- Ba3TiIr2O9 (P63/mmc, No. 194): HSE06 theoretical gap of one spin 3.48 eV
- Mn3Co (P4/mmm, No. 123): r2SCAN elastic constant (C11) 207 GPa, elastic constant (C12) 9.4 GPa, elastic constant (C13) 92.5 GPa, elastic constant (C33) 148 GPa, elastic constant (C44) 125 GPa, elastic constant (C66) 56.9 GPa